DFT results

| Compound | Space group | System | Functional | Remark | me* [m0] |
|---|---|---|---|---|---|
| Y2CdZnAs2O2 | P-4m2 | - | r²SCAN | - | 1.22 |
| K4In4AsP3 | P1 | - | HSE06 | doubtful | 0.22 |
| Sn2PtS5Se | Cm | - | HISS | - | 0.81 |
| GeBi2S4 | R-3m | isolated sheet, layer count 2 | HLE17 | - | 0.21 |
| SrAsO3 | C2/m | - | LAK | doubtful | 0.28 |
| V2CdCl6 | C2/m | sheet, 2 layers | rVV10 | not the ground state | 0.61 |
| MgHgS2 | Pmc2_1 | - | PBEsol | - | 0.16 |
| Cu2ZnSiS2Se2 | P1 | - | PBEsol | doubtful: it relaxed to a cell whose proportions differ from the given one's by over 8% | 0.14 |
| CsK2I2Br | Cmmm | - | r2SCAN+D4 | - | 0.38 |
| Pb4Hg4Se7S | P3m1 | - | PBEsol | - | 0.12 |
| BaSr3Zn3F14 | P31m | - | r²SCAN | - | 0.57 |
| MgCd2Se3 | Cc | - | r²SCAN | - | 0.15 |
| Pb3CdSnTe5 | Cm | - | r²SCAN | doubtful | 0.13 |
| Ba2Ge6Te7Se | Cm | - | r²SCAN | - | 0.25 |
| Al3GaTeSe3 | Cm | - | r2SCAN+D3(BJ) | doubtful | 0.41 |
| Al2Ga4NP3As2 | Pm | - | mTASK | - | 0.13 |